Calculated properties

zinc-blende SiC, Pt_i diffusion, path: the lowest for long-range travel, charge +2 by GGA-PBEsol (remark: a rival form or path lies close; not checked against measurements) → migration volume (positive if pressure raises the barrier) -4.5 Å³, slope of the migration barrier with tensile biaxial strain in the (001) plane (minimum over orientations) -106 meV/%, slope of the migration barrier with tensile biaxial strain in the (001) plane (maximum over orientations) 325 meV/%, slope of the migration barrier with tensile strain under uniaxial stress along [110] (minimum over orientations) -119 meV/%, slope of the migration barrier with tensile strain under uniaxial stress along [110] (maximum over orientations) 301 meV/%
amorphous In-Ga oxide (In:Ga = 2:1), O atom (bonded to 3 In and 1 Ga; 2.96 Å from the defect) at an O vacancy holding one H (charge +1; as H on metal; the missing O was bonded to 4 In; nearest metals In at 2.0 Å, In at 2.2 Å, In at 2.3 Å, In at 2.6 Å and In at 3.6 Å) by r²SCAN (remark: not checked against measurements; a learned potential made the glass; without the cell's charged background, about 0.2 eV higher per unit of positive charge; with the core hole its sign may differ) → initial-state O 1s binding-energy shift (relative to its element's mean in the defect-free film) 0.12 eV, initial-state O 1s binding-energy shift (relative to the same atom without the defect) 0.03 eV
a-Ga-Zn-O (cation ratio Ga:Zn = 1:2), Ga atom (bonded to 4 O; 2.66 Å from the defect) at interstitial H (charge -1; as a hydroxyl; nearest metals Ga at 2.3 Å, Zn at 2.4 Å, Ga at 2.6 Å, Ga at 2.7 Å and Zn at 2.8 Å) by LAK on r²SCAN geometries (remark: such values missed their lab check; a learned potential made the glass; it may ionize in a larger cell; metals trap two of the electrons, and in HSE06 such forms are almost never as stable as charge +1) → quadrupole coupling C_Q of ⁷¹Ga -20.2 MHz
nickel silicide Ni3Si in Pm-3m, vacancy-mediated K diffusion, on Ni's site, paired with a vacancy of Ni by optB86b-vdW on r²SCAN geometries (remark: not checked against measurements; the host rearranges differently round the pair and the lone vacancy; in the lowest pair an atom of Si has filled the Ni vacancy and left its own site empty) → solute-vacancy binding energy (positive if they attract) 1.64 eV